DFT results

C11b Cr2Al [I4/mmm], -1% uniaxial strain along [100] by r2SCAN -> density of states within about 0.2 eV of the Fermi level 0.778 states/eV per atom, mean Fermi velocity 3.033 10⁵ m/s, energy relative to the unstrained cell 1.244 meV/atom, uniaxial stress, positive in tension -3.266 GPa
LuYAsSb [R3m], on the lattice of LaYAsSb by r²SCAN+D3(BJ) -> density of states within about 0.2 eV of the Fermi level 0.093 states/eV per atom
Cu$_2$ZnGaTe$_4$ [I-4], uniaxial [100] strain of -1% by HSE06 -> density of states within about 0.2 eV of the Fermi level 0.394 states/eV per atom, energy relative to the unstrained cell 0.246 meV/atom, uniaxial stress, positive in tension -0.388 GPa
Y2FeC2 [C2/m], +1.5% biaxial strain in the (001) plane by r2SCAN -> density of states within about 0.2 eV of the Fermi level 0.540 states/eV per atom, spin polarisation near the Fermi level -3.89 %, largest spin moment on one atom 1.359 μB